{"formula": "monoclinic K2Pt(CN)4Br2", "sg": "#14", "xc": "DFT-r2SCAN", "electric field gradient V_zz at K [×10²¹ V/m²]": 1.09, "electric field gradient asymmetry η at the potassium nucleus": 0.18, "magnitude of e²qQ/h at the K site [MHz]": 1.58, "highest nuclear quadrupole resonance frequency of potassium [MHz]": 0.797, "electric field gradient V_zz at Br [×10²¹ V/m²]": 69.0, "electric field gradient asymmetry η at the bromine nucleus": 0.06}
{"formula": "rhombohedral rubidium manganese zirconium oxide Rb2MnZr3O8", "sg": "#160", "xc": "r2SCAN+U", "first-neighbor distance r(Zr–O) [angstrom]": 2.09, "first-neighbor distance r(Mn–O) [angstrom]": 2.11, "first-neighbor distance r(Rb–O) [angstrom]": 2.75}
{"formula": "orthorhombic calcium magnesium bismuth antimonide Ca2MgBiSb", "sg": "#36", "xc": "r2SCAN+rVV10", "first-neighbor distance r(Mg–Bi) [angstrom]": 2.84, "first-neighbor distance r(Mg–Sb) [angstrom]": 2.89, "first-neighbor distance r(Ca–Bi) [angstrom]": 3.20}
{"formula": "orthorhombic intermetallic Zn5Al", "sg": "#38", "xc": "DFT-r2SCAN", "mean Bader charge on zinc atoms [e]": -0.13, "mean Bader charge on aluminum atoms [e]": 0.64}
{"formula": "alpha-BiAsO4", "xc": "DFT-r2SCAN", "stiffness coefficient c44 [GPa]": 46.8, "stiffness coefficient c55 [GPa]": 35.7, "stiffness coefficient c66 [GPa]": 39.5, "stiffness coefficient c15 [GPa]": -1.5, "stiffness coefficient c25 [GPa]": -12.7, "stiffness coefficient c35 [GPa]": -11.1}
{"formula": "trigonal intermetallic Au4Ga3Sn3", "sg": "#156", "xc": "DFT-r2SCAN", "remark": "metallic, and in good metals electrons carry most of the heat", "K/μ": 4.04, "longitudinal sound velocity [km s⁻¹]": 3.22, "S-wave velocity V_S [km s⁻¹]": 1.39, "v_m [km s⁻¹]": 1.57, "Debye temp. [K]": 168, "amorphous limit of the lattice thermal conductivity [W m-1 K-1]": 0.43}
{"formula": "YUS3", "sg": "Pnma", "xc": "DFT-r2SCAN", "unsigned on-site spin magnetic moment (U, w/ SOC) [μ_B]": 2.36}
{"formula": "VFe4Ir15", "sg": "P4/mmm", "xc": "DFT-r2SCAN", "Fermi-level density of states [per eV per atom]": 0.86}
{"formula": "TiTaFe4", "sg": "F-43m", "xc": "DFT-r2SCAN", "N(E_F) including spin-orbit coupling [per eV per atom]": 0.69, "SOC-corrected cohesive energy [eV/atom]": 5.24}
{"formula": "C15 GdIr2", "xc": "DFT-r2SCAN", "shear modulus [GPa]": 88.5, "Young's modulus of elasticity [GPa]": 233, "Poisson ratio": 0.31, "mass per unit volume [g cm⁻³]": 16.6, "bulk modulus B [GPa]": 209, "A^U": 0.22}
{"formula": "monoclinic sodium lead magnesium oxide Na2PbMgO4", "sg": "#10", "xc": "DFT-r2SCAN", "electron DOS mass m_de [mₑ]": 0.35, "N_c at 300 K [cm^-3]": 5.1e+18, "energy distance from the lowest conduction band to the next [eV]": 4.32, "hole eff. mass [mₑ]": 3.5, "density-of-states mass m_d* for holes [mₑ]": 5.5, "valence-band effective DOS at 300 K [cm^-3]": 3.2e+20}
{"formula": "monoclinic calcium iron tin oxide Ca3Fe6Sn2O16", "sg": "#6", "xc": "r2SCAN+U", "Fe 3d electron count per atom (filled states)": 5.7, "occupied Fe 3d band center relative to the valence band maximum [eV]": -6.09, "Sn 5s electron count per atom (filled states)": 0.6, "occupied Sn 5s band center relative to the valence band maximum [eV]": -7.38, "Sn 5p electron count per atom (filled states)": 0.9, "occupied Sn 5p band center relative to the valence band maximum [eV]": -4.84}
{"formula": "Ba3PN", "sg": "P63/mmc", "xc": "r2SCAN+rVV10 shifted to the HSE06 gap", "calculated offset of the absorption onset above the band gap [eV]": 0.24, "direct optical absorption onset E_onset at 10 μm⁻¹ [eV]": 2.12, "α at 589 nm (direct transitions only) [per μm]": 9.5, "ideal solar cell efficiency for a 0.5 μm thick absorber with direct absorption only [%]": 23.7}
{"formula": "orthorhombic intermetallic NiPd5Zn6", "sg": "#65", "xc": "DFT-r2SCAN", "mean interband ε″ (800–2500 nm)": 14}
{"formula": "monoclinic rubidium cerium copper fluoride Rb2CeCu3F12", "sg": "#8", "xc": "DFT-r2SCAN", "V/N [Å³ per atom]": 16}
{"formula": "monoclinic HgSbI", "sg": "#12", "xc": "DFT-HSE06", "calculated smallest direct band-gap energy E_g,dir [eV]": 1.74, "calculated electronic band gap E_g with SOC included [eV]": 1.25, "calculated min. direct gap (incl. SOC) [eV]": 1.62}
{"formula": "trigonal intermetallic Mg6IrAg2", "sg": "#164", "xc": "DFT-r2SCAN", "unscreened plasma frequency [eV]": 6.03, "v_F,rms [×10⁵ m/s]": 8.52, "figure of merit ρ_0λ [×10⁻¹⁶ Ω m²]": 11.9, "smallest intraband plasma frequency [eV]": 5.74, "largest intraband plasma frequency [eV]": 6.16, "electrical resistivity times electron mean free path (ρ·λ) for transport along the best axis [×10⁻¹⁶ Ω m²]": 11.5}
{"formula": "BaYFeO4", "sg": "Pnma", "xc": "r2SCAN+U", "bandgap pressure coefficient α_P [meV/GPa]": -1.8, "calculated band gap volume deformation potential [eV]": 0.25, "calculated dE_g^dir/d ln V [eV]": -0.76, "logarithmic volume derivative of the magnetic moment": 0.14, "bulk modulus B [GPa]": 140}
{"formula": "TlNiSO4", "sg": "P21/m", "xc": "r2SCAN+U shifted to the HSE06 gap", "calculated offset of the absorption onset above the band gap [eV]": 0.06, "direct optical absorption onset E_onset at 10 μm⁻¹ [eV]": 2.27, "α at 589 nm (direct transitions only) [per μm]": 0.00, "ideal solar cell efficiency for a 0.5 μm thick absorber with direct absorption only [%]": 17.6}
{"formula": "tetragonal intermetallic Ti3WCu2", "sg": "#123", "xc": "DFT-r2SCAN", "logarithmic volume derivative of the magnetic moment": 0.69, "bulk modulus B [GPa]": 146}
{"formula": "monoclinic magnesium palladium silicide MgPdSi", "sg": "#14", "xc": "DFT-r2SCAN", "magnitude of e²qQ/h at the Pd site [MHz]": 34.7, "highest nuclear quadrupole resonance frequency of palladium [MHz]": 9.47, "electric field gradient V_zz at Si [×10²¹ V/m²]": 2.33, "electric field gradient asymmetry η at the silicon nucleus": 0.22}
{"formula": "tetragonal intermetallic TaRu5Ga4", "sg": "#123", "xc": "DFT-r2SCAN", "magnetization M [Bohr magnetons per atom]": 0.0}
{"formula": "hexagonal Cs2I3O8(IO3)", "sg": "#173", "xc": "r2SCAN + SOC", "SOC-induced valence-band spin splitting [meV]": 0.00, "SOC-induced conduction-band spin splitting [meV]": 68, "CB spin-splitting coefficient α [eV Å]": 0.27}
{"formula": "rhombohedral Sc8CSe3S3", "sg": "#166", "xc": "DFT-r2SCAN", "S 3p electron count per atom (filled states)": 4.7, "sulfur 3p band centre (filled states only, Fermi level at zero) [eV]": -5.64}
{"formula": "rhombohedral intermetallic Ca3MgNi14", "sg": "#160", "xc": "DFT-r2SCAN", "V/N [Å³ per atom]": 14}
{"formula": "orthorhombic cesium magnesium bromide Cs3MgBr6", "sg": "#36", "xc": "r2SCAN+rVV10", "first-neighbor distance r(Mg–Br) [angstrom]": 2.50, "minimum Br–Br interatomic distance [angstrom]": 2.93, "first-neighbor distance r(Cs–Br) [angstrom]": 3.41}
{"formula": "orthorhombic strontium lead bromide Sr3PbBr8", "sg": "#21", "xc": "r2SCAN+rVV10", "energy above the convex hull [meV atom⁻¹]": 78, "energy of cohesion [eV/atom]": 3.74, "mass per unit volume [g cm⁻³]": 3.89, "E_form (SOC) [eV/atom]": -1.977}
{"formula": "rhombohedral Sc8As3PSe4", "sg": "#166", "xc": "DFT-r2SCAN", "spectral extent of optical hyperbolicity [eV]": 0.00, "mean interband ε″ (800–2500 nm)": 4.2}
{"formula": "orthorhombic intermetallic ZrTaGa2", "sg": "#62", "xc": "DFT-r2SCAN", "Ga 4p electron count per atom (filled states)": 2.3, "gallium 4p band centre (filled states only, Fermi level at zero) [eV]": -3.13}
{"formula": "monoclinic CoTeO4", "sg": "#10", "xc": "r2SCAN+U+rVV10", "density-of-states mass m_d* for holes [mₑ]": 6.9, "valence-band effective DOS at 300 K [cm^-3]": 4.6e+20, "separation of the two highest valence bands in the VBM spin channel [eV]": 0.69}
{"formula": "triclinic C10H12CdN10O12", "sg": "#2", "xc": "r2SCAN+rVV10", "N 2p electron count per atom (filled states)": 3.2, "occupied N 2p band center relative to the valence band maximum [eV]": -5.79, "H 1s electron count per atom (filled states)": 0.5, "occupied H 1s band center relative to the valence band maximum [eV]": -7.49}
{"formula": "TiPd12Al3", "sg": "P4/mmm", "xc": "DFT-r2SCAN", "absorptive part of the interband relative permittivity at 0.5 eV": 64, "absorptive part of the interband relative permittivity at 0.75 eV": 43, "absorptive part of the interband relative permittivity at 1 eV": 28, "absorptive part of the interband relative permittivity at 1.25 eV": 31, "absorptive part of the interband relative permittivity at 1.5 eV": 37, "absorptive part of the interband relative permittivity at 2 eV": 35}